Simulation summary

tetragonal CaPtSiSn<sub>2</sub> (I4mm) was studied in r²SCAN (remark: without LO-TO splitting), where its ω<sub>max</sub>(Γ) equals 387 cm-1.

Within PBEsol, CsAgHfF6 (P312) (+4.5% shear strain between [1-100] and [11-20]) (remark: without LO-TO splitting) is found to have an ω<sub>max</sub>(Γ) of 566 cm-1.